{"compound": "wurtzite-type GaN with strontium substituted on 25% and hafnium on 25% of the cation sites", "system": "zero stress, single Ga24Sr12Hf12N48 SQS, homogeneous polarization switching via the nonpolar h-BN-like phase", "method": "DFT (PBEsol)", "remark": "the same calculation in r2SCAN+rVV10 missed its lab check; real films switch at far lower fields", "forward intrinsic coercive field (maximum-slope estimate from the switching path) [MV/cm]": 26.0, "intrinsic coercive field from the maximum slope of the switching path, backward [MV/cm]": 19.9}
{"compound": "magnesium-doped HfO2 in the polar Pca2_1 phase, Mg on 6.25% of cation sites with compensating V_O on 3.12% of O sites", "system": "biaxially strained (+2%) (111) film, single Hf30Mg2O62 SQS, coherent polarization reversal through the tetragonal structure", "method": "DFT-LDA", "remark": "the same calculation in r2SCAN+rVV10 missed its lab check; the tetragonal structure is distorted; real films switch at far lower fields", "forward intrinsic coercive field (maximum-slope estimate from the switching path) [MV/cm]": 10.8, "intrinsic coercive field from the maximum slope of the switching path, backward [MV/cm]": 10.2}